According to r2SCAN+rVV10, ZnO (wurtzite), Na content 16.7% and B content 16.7% of cation sites (zero external stress, random alloy modelled by one Zn32Na8B8O48 SQS, no domain walls) (remark: not checked against measurements) has an elastic constant C11 of 139 GPa, an elastic constant C12 of 78 GPa, an elastic constant C13 of 66 GPa, an elastic constant C33 of 134 GPa and an elastic constant C44 of 31 GPa.